{"compound": "ZnRu2Y2", "space_group": "Immm", "system": "+1.2% shear strain between [010] and [100]", "method": "LDA", "electronic DOS in a window of about ±0.2 eV centered on the Fermi energy [states/eV per atom]": 0.806, "strain energy [meV/atom]": 0.386, "σ_shear [GPa]": 0.538}
{"compound": "ordered Zr0.25Ti0.75N", "space_group": "Pmmm", "method": "r2SCAN", "electronic DOS in a window of about ±0.2 eV centered on the Fermi energy [states/eV per atom]": 0.389}